First-principles data

Compound; Case; Theory; Remark; Result
CCHCHCCHCC* fragmentation step giving CHCHC* + CCHCC* on an Ru(10-15) slab; -; optB88-vdW//rev-vdW-DF2; not checked against measurements; reaction energy for separately adsorbed reactants and products 0.16 eV
formation of Mo((CH3)3CN)* and O* from MoO((CH3)3CN)* on the (321) surface of molybdenum; -; r²SCAN+rVV10//rev-vdW-DF2; this method puts whole depositions too far uphill; reaction energy for separately adsorbed reactants and products 0.14 eV
CHCHCHCHCCHC* fragmentation step giving CHCHCCHC* + C2H2* on an Rh(111) slab; -; optB88-vdW//rev-vdW-DF2; not checked against measurements; reaction energy for separately adsorbed reactants and products 0.34 eV
amorphous SiO2 with 4.1 OH/nm²; "reaction O-H* + O-Si(OEt)3* → (O)2Si(OEt)2* + EtOH (later ligand exchange; following O-H* + Si(OEt)4 → O-Si(OEt)3* + EtOH; the grafted Si is bonded to one O of the surface), 1.45 nm² surface cell"; rev-vdW-DF2//r²SCAN+rVV10; "not checked against measurements; one patch of a glass that a learned potential made"; "E_rxn to fully separated products 1.00 eV; E_rxn to the isolated products, best site sampled 0.74 eV; reaction energy, final state = products on the surface before desorption 0.61 eV; E_des of the gaseous product 0.39 eV"
decomposition of chemisorbed or physisorbed Ti(NH2)Cl4 to surface-bound Ti(NH)Cl4 and H on N/Ti-terminated TiN(100); -; optB88-vdW//rev-vdW-DF2; this method puts whole depositions too far uphill; reaction energy for separately adsorbed reactants and products 0.77 eV
amorphous HfO2 with 6.7 OH/nm²; "reaction O-[C4H12NSi]* + Hf(NEtMe)4 → O-Hf(NEtMe)3* + [C4H12NSi]NEtMe (Hf(NEtMe)4 = tetrakis(ethylmethylamido)hafnium) at a full inhibitor layer of bis(dimethylamino)dimethylsilane (bound by SiMe2(NMe2)2 + H* → SiC4H12N* + C2H7N; 1.7 per nm²), less one molecule per cell,, 1.19 nm² supercell"; HSE06-D3(BJ)//r²SCAN+rVV10; "not checked against measurements; one patch of a glass that a learned potential made"; "reaction energy from the separated reactants to the adsorbed products -0.66 eV; ΔE, separated reactants → separated products -0.41 eV"
bare Si(100), with buckled dimers (p(2×2)); etch step CCl4(g) → CCl (on 3 Si) + 3 Cl (each on 1 Si), with the surface's Si-Si parted (CCl4 breaking its C-Cl bond), 1.18 nm² cell; r²SCAN+rVV10; not checked against measurements; product energy with respect to the separated reactants -6.24 eV
clean W(110) surface; "reaction MoO2Cl2 → MoO2Cl* + Cl* at a full inhibitor layer of 3-hexyne (bound by hexyne → C6H9* + ½ H2; 3.4 per nm²), less one molecule per cell,, 1.48 nm² supercell"; rev-vdW-DF2//r²SCAN+rVV10; not checked against measurements; reaction energy from the separated reactants to the adsorbed products -4.53 eV
elementary step SiBr2Cl2* + * → SiBr2Cl* + Cl* on Mo5Si3(110) with Si termination; -; rev-vdW-DF2; not checked against measurements; reaction energy for separately adsorbed reactants and products -1.69 eV
amorphous Al2O3 with 7.2 OH per nm²; "reaction [C5H7O2]* + AlMe2(OiPr) → Me* + [C5H7O2]AlMe(OiPr)* (AlMe2(OiPr) = isopropoxodimethylaluminium) at a full inhibitor layer of acetylacetone (enol) (bound by Hacac + OH* → C5H7O2* + H2O; 3.6 per nm²), 1.11 nm² cell"; ωB97M-V//r²SCAN+rVV10; "not checked against measurements; a product has no bond to the surface, and might desorb; one patch of a glass that a learned potential made; the slab has a lower form"; reaction energy from the separated reactants to the adsorbed products -2.36 eV
ScCp2Cl* + Al(CH3)2* → ScCp2* + Al(CH3)2Cl* on the Al/Sc-terminated Al3Sc(111) surface; -; optB88-vdW//rev-vdW-DF2; this method puts whole depositions too far uphill; reaction energy for separately adsorbed reactants and products 0.22 eV
decomposition of chemisorbed or physisorbed AlF2I to surface-bound AlFI and F on Al/Ir-terminated IrAl(110); -; RPBE//rev-vdW-DF2; "this method puts whole depositions too far uphill; a pose with a barely broken bond is lower"; reaction energy for separately adsorbed reactants and products 0.83 eV
reaction CH3N(CH2)CH2O* + O* → CH3N(CH2)CHO* + OH* on the Cu(111) surface; -; rev-vdW-DF2; not checked against measurements; reaction energy for separately adsorbed reactants and products -0.74 eV